Calculations on oxygen-site carbon (next to 5 Hf and 1 Zr) in hafnium zirconium oxide (Hf₃ZrO) (space group P1) (1 in 6) with r2SCAN yield a lattice parameter along the a axis of 5.625 Å, a lattice constant b of 6.080 Å, a unit-cell parameter c of 6.080 Å, a ⟨d_NN⟩ (dopant site, 6-fold coordination) of 2.246 Å and a per-atom volume change ΔV/V_0 of 0.739 %. With r2SCAN, we obtain for LaIr2Al2 (space group P4/nmm) a lattice parameter along the a axis of 4.296 Å, a unit-cell parameter c of 10.24 Å, a ρ_calc of 10.15 g/cm3, a ⟨d_NN⟩ of 2.655 Å and a shortest interatomic distance of 2.469 Å. Calculations on F substituting for O (next to 2 Ru) in Ca2Ru2O7 (space group I41/amd) (1 in 28) with r2SCAN yield a lattice parameter along the a axis of 7.207 Å, a unit-cell parameter c of 10.16 Å, a ⟨d_NN⟩ (dopant site, 2-fold coordination) of 2.110 Å and a per-atom volume change ΔV/V_0 of 0.505 %. Calculations on yttrium palladium germanide (YPdGe₂) (space group P2₁/m) with r2SCAN yield a lattice parameter along the a axis of 4.040 Å, a lattice constant b of 4.276 Å, a unit-cell parameter c of 9.205 Å, a ρ_calc of 7.289 g/cm3, a ⟨d_NN⟩ of 2.634 Å and an interaxial angle β in the conventional cell of 102.7 °.